DFT results

Compound & Space group & System & measured & Method & Onset of strong absorption (10 per μm) [eV] & Reflectance at 589 nm [%] & Refractive index at 589 nm & Extinction coefficient at 589 nm & Refractive index at 193 nm & Extinction coefficient at 193 nm \\
\hline
ordered Sn0.75Ge0.25O2 & #71 & (001) plane strained biaxially by -2.4% & - & B3PW91 & 5.743 & 9.105 & 1.864 & 0.000 & 2.083 & 0.232 \\
F5GaSn & #15 & - & - & r²SCAN & 4.425 & 6.834 & 1.708 & 0.000 & 1.739 & 0.565 \\
Br7STa3 & #8 & uniaxial [010] strain of +3% & - & HSE12 & 1.995 & 25.08 & 2.760 & 0.774 & 2.343 & 0.761 \\
CO2 & #166 & at a pressure of 1.5 GPa & CO2 (solid, Pa-3) at ambient pressure: refractive index = 1.41 (at 589 nm) & r2SCAN+D3(BJ) & 8.373 & 5.365 & 1.603 & 0.000 & 1.849 & 0.000 \\
MoSe2 & #187 & at a pressure of 1 GPa & MoSe2 (P63/mmc) at ambient pressure: refractive index = 4.22 & DD-RSH-CAM & 2.161 & 39.20 & 4.321 & 0.337 & 1.865 & 2.457 \\
2H-CuO2Y & #194 & - & - & evGW0@r2SCAN & 4.431 & 12.07 & 2.065 & 0.000 & 1.826 & 0.758 \\
CdCs2HP & #11 & - & - & r²SCAN & 2.118 & 26.68 & 3.066 & 0.441 & 1.230 & 1.334 \\
HfS2 & #194 & - & HfS2 (P-3m1): refractive index = 2.49 & rev-vdW-DF2 & 1.373 & 25.49 & 2.451 & 1.117 & 2.477 & 1.927 \\
reidite (O4SiZr) & - & at a pressure of 12 GPa & O4SiZr (zircon, I41/amd) at ambient pressure: refractive index = 1.96 (at 589 nm, average over directions) & PBEsol & 4.621 & 14.05 & 2.200 & 0.000 & 2.704 & 0.595 \\
Be2CdS3 & #9 & using the MgBe2S3 cell parameters & - & LC-ωPBE & 9.357 & 10.08 & 1.930 & 0.000 & 2.136 & 0.000 \\
BiCa2O6Os & #148 & - & - & mBJ & 2.492 & 20.84 & 2.673 & 0.123 & 1.901 & 1.206 \\
O12Sc6Te & #148 & - & - & GW (G0W0 from PBE) & 6.668 & 10.89 & 1.985 & 0.000 & 2.518 & 0.126 \\
HgS5SeZn5 & #156 & uniaxial [0001] strain of -2.4% & - & TASK & 4.072 & 16.74 & 2.385 & 0.000 & 2.756 & 1.130 \\
Mg4ZnHgAs4 & P3m1 & -1.5% uniaxial strain along [0001] & - & TASK & 2.271 & 33.01 & 3.681 & 0.260 & 1.744 & 2.627 \\
cubic NO2 & - & - & - & TASK & 4.667 & 8.937 & 1.853 & 0.000 & 0.470 & 1.531 \\
BaGe3Te4 & #6 & - & - & SCAN0 & 2.112 & 38.08 & 4.170 & 0.456 & 1.434 & 2.358 \\
AgYS2 & R3m & - & - & HSE06 & 3.639 & 18.32 & 2.497 & 0.000 & 2.400 & 1.091 \\
hexagonal WSi2 & P6222 & +2% uniaxial strain along [0001] & unstrained WSi2 (C11b, I4/mmm): refractive index = 3.369 (single crystal, at 400 nm, along c, reflectivity and ellipsometry) & PBEsol & 1.215 & 54.66 & 5.129 & 2.772 & 2.270 & 3.670 \\
Be4HgTe5 & #119 & - & - & PBEsol0 & 3.195 & 22.31 & 2.790 & 0.000 & 3.381 & 2.723 \\
Li2BaSiO4 & I-42m & -2% biaxial strain in the (100) plane & - & r²SCAN & 6.745 & 7.613 & 1.762 & 0.000 & 2.154 & 0.083 \\
AlB5N4P2 & #146 & - & - & r²SCAN & 3.602 & 21.64 & 2.740 & 0.000 & 2.694 & 1.435 \\
Cu2CdSiSe2Te2 & C2 & on the lattice of Cu2CdSiS2Te2 & - & HSE12 & 2.851 & 27.52 & 3.200 & 0.137 & 2.242 & 1.977 \\
B2GeMgO6 & #148 & - & - & PBEsol & 5.665 & 9.472 & 1.889 & 0.000 & 2.307 & 0.380 \\
AsP3Rh4Ti4 & #215 & - & - & revTPSS & 2.047 & 54.81 & 6.612 & 0.764 & 1.764 & 2.460 \\